DFT results

- amorphous In-Ga-Zn oxide (In:Ga:Zn = 1:2:1), H atom (of a hydroxyl; nearest O at 0.994 and 1.81 Å; its O has Ga at 2.03 Å (which has 5 O), Zn at 2.04 Å (4 O), In at 2.16 Å (6 O)) at interstitial H (charge +1; as a hydroxyl; nearest metals Zn at 2.4 Å, Ga at 2.5 Å, In at 2.7 Å, Zn at 2.8 Å and Zn at 2.9 Å): HSE06 on r2SCAN geometries (remark: such values missed their lab check, which had only other elements; a learned potential made the glass) nuclear quadrupole coupling constant C_Q of ²H 0.211 MHz, electric field gradient asymmetry parameter 0.01
- amorphous In-Ga-Zn-O (In:Ga:Zn = 1:1:4), Zn atom (bonded to 4 O; 2.85 Å from the defect) at an O vacancy (charge +2; the missing O was bonded to 1 In, 1 Ga and 2 Zn; nearest metals Zn at 2.6 Å, In at 2.6 Å, Ga at 2.7 Å, Zn at 2.8 Å and Ga at 3.2 Å): LAK on r2SCAN geometries (remark: such values missed their lab check; a learned potential made the glass) nuclear quadrupole coupling constant C_Q of ⁶⁷Zn -24.3 MHz
- amorphous SiO2 with 4.1 OH per nm², band of the C-C stretch of CH bonded to two C and Hf (the lower in wavenumber of 2 such; one mode per cell) at the reacting site after the step O-H* + O-Hf(C5H5)(NMe2)2* → (O)2Hf(C5H5)(NMe2)* + HNMe2 (earlier: HfCp(NMe2)3 binds at O-H and loses NMe2 as HNMe2), 1.5 nm² cell: r2SCAN+rVV10 (remark: not checked against measurements; one small patch, and a learned potential made the glass; the product may have lower forms) infrared intensity I⊥ (per cell, field perpendicular to the surface plane) 1.4 km/mol
- 4H-SiC, Si_{C}-Ti_{Si} complex, 4H polytype, charge +3, spin 1/2, on the quasi-cubic site of C and the quasi-cubic site of Si, about Cs symmetry, nucleus: Si with 4 C at 1.85 to 1.92 Å, 2.81 Å from the atom with the most spin, mean of 2 alike: r2SCAN on HSE06 geometries (remark: the ground state is unsure; the isotropic part lacks core polarization) A_iso(²⁹Si) -10.6 MHz, axial spin-dipolar term b of the ²⁹Si A-tensor (A∥ = a_iso + 2b) -0.35 MHz
- monoclinic HfO₂ in P2₁/c, Si_{Hf}-Va_{O} complex, O site in a shell of 3 Hf, mean radius 2.08 Å, charge states +1 and 0 with net moments of 1 μB and 0 μB respectively, the 0 state being metastable: r²SCAN (remark: one charge is never the lowest (negative U); the host also self-traps holes; such values missed their lab check) full width at half maximum of the emission band at 0 K for hole capture at charge 0 0.60 eV
- 2H-AlN, C_{N}-C_{N} complex, charge +1, spin 1/2, about Cs symmetry, nucleus: N with 4 Al at 1.86 to 1.90 Å, 3.16 Å from the atom with the most spin, mean of 2 alike: r2SCAN on HSE06 geometries (remark: this charge is never the stable one; in a test radical the isotropic part was over 25% off the all-electron value) isotropic hyperfine parameter A_iso of ¹⁴N 5.29 MHz, nitrogen-14 anisotropic hyperfine parameter (A∥ − a)/2 1.44 MHz
- zinc-blende ZnS, Ni_{Zn}, M_tot = 2 μ_B at q = 0, M_tot = 1 μ_B at q = -1: HISS (remark: such values missed their lab check) photoluminescence linewidth at 0 K for recombination of a conduction-band electron with the defect in charge state 0 0.20 eV, full width at half maximum of the emission band at 0 K for hole capture at charge -1 0.21 eV
- amorphous In-Ga-Zn-O (In:Ga:Zn = 2:1:1), O atom (bonded to 2 In, 1 Ga and 1 Zn; to 1 In, 1 Ga and 1 Zn without the defect; 2.86 Å from the defect) at an O vacancy with one H 2.6 Å away (charge -1; as H on metal; the missing O was bonded to 1 In, 1 Ga and 2 Zn; the metals nearest to the vacant site are Ga at 1.6 Å, In at 1.7 Å, Zn at 2.2 Å, Zn at 2.3 Å and Zn at 3.6 Å): LAK on r2SCAN geometries (remark: such values missed their lab check; a learned potential made the glass; metals trap two of the electrons, and in HSE06 such forms are almost never as stable as charge +1) oxygen-17 quadrupolar coupling C_Q 3.28 MHz
- atomic Si adsorbed on Ni-terminated δ-Ni2Si(100) (axes b < a < c) precovered with 13.4 Si per nm², 1.05 nm² cell: rev-vdW-DF2 (remark: this method missed its lab check on clean surfaces) formation energy with SiH₄(g) and H₂(g) as reference states -0.19 eV
- hydroxyl-terminated alpha-Al₂O₃(0001) with 5.1 terminal and 5.1 bridging OH groups per square nanometer, surface O atom (bonded to 3 Al; accepting an H bond from O; 2.3 Å below the adsorbate-free surface's top heavy atom) beside intact adsorbed EtOH, 0.73 nm⁻² coverage: HSE06 ΔSCF on r2SCAN+rVV10 geometries (remark: a bond of the surface opens) O 1s binding energy (referenced to the vacuum level of the adsorbate-free surface, calibrated to one measured line) 536.39 eV, O 1s chemical shift referenced to the substrate's own O 1s line -0.10 eV
- isolated Bi atom adsorbed at the B-type ledge of Cu(111) (triangular microfacet geometry): transition-state theory on RPBE with r2SCAN+rVV10's prefactor (remark: the same calculation in r2SCAN+rVV10 missed its lab check on barriers; only a scale, as the barrier is under 3 kT) adatom jump rate per path on the terrace at 25 °C 3.5e+11 s⁻¹, adatom jump rate per path on the terrace at 100 °C 4.4e+11 s⁻¹, adatom jump rate per path on the terrace at 250 °C 5.5e+11 s⁻¹, adatom jump rate per path on the terrace at 400 °C 6.3e+11 s⁻¹
- parallel CdCl₂-on-ZrSe₂ bilayer undergoing a sliding-induced stacking transition from AbC AbC to AbC BcA, atomic planes listed from the bottom, A/B/C for anions, layers strained to share one in-plane unit cell: r2SCAN+rVV10 (remark: not checked against measurements) barrier for layer sliding away from the AbC AbC registry 17.15 meV per unit cell, areal sliding energy barrier out of AbC AbC stacking 1.373 meV/Å², interlayer sliding barrier out of the AbC BcA stacking 9.36 meV per unit cell, peak interlayer shear stress out of AbC AbC stacking 295 MPa
- pristine (111) facet of Ni, ordered monolayer of the amine C6H7N (R-NH2 → RNH2*, R = phenyl), 3.21 molecules/nm², 1 per cell: rev-vdW-DF2 (remark: this kind of calculation missed its lab check) monolayer height, measured from the uncoated surface's highest atom to the molecules' highest atom with H omitted 5.0 Å
- aqueous conversion of [Y(C2H4O7P2)(H2O)4]⁻ (capped trigonal prismatic, singlet, ligand bound by 3 phosphoryl O, protonated at alcohol O) to [Y(C2H5O7P2)(OH)(H2O)6]⁻ (dodecahedral, singlet, ligand bound by 1 phosphoryl O, protonated at alcohol O and phosphoryl O), balanced by liquid water; ligand, in any protonation state: 1-hydroxyethane-1,1-diphosphonate: r2SCAN-D4/SMD//B3LYP-D4 with no outer waters (remark: not checked against measurements) standard-state Gibbs free energy change (25 °C) 31.0 kJ mol⁻¹
- amorphous In-Ga-Zn oxide (In:Ga:Zn = 1:3:2), O atom (bonded to 1 Ga and 2 Zn at 1.80 to 1.98 Å), defect-free, quenched sample 8: LAK on r2SCAN geometries (remark: such values missed their lab check; a learned potential made the glass) oxygen-17 quadrupolar coupling C_Q 4.16 MHz
- clean (110) surface of InAs, reaction WF6 → WF5* + F* (dissociative adsorption), slab model with a 1.57 nm² lateral cell: transition-state theory on rev-vdW-DF2//r2SCAN+rVV10 (remark: r2SCAN+rVV10 missed its lab check on barriers) log10 of the rate constant in s⁻¹ from the adsorbed state at 300 °C 4.9, log10 of the rate constant in s⁻¹ from the adsorbed state at 400 °C 6.1